Bi3SbTe6 (R-3m), point defect Ta_{i}, an ordered alloy by r²SCAN+rVV10 -> r_min(Ta–Te), charge state q = +5 2.67 Å, r_min(Ta–Sb), charge state q = +1 2.75 Å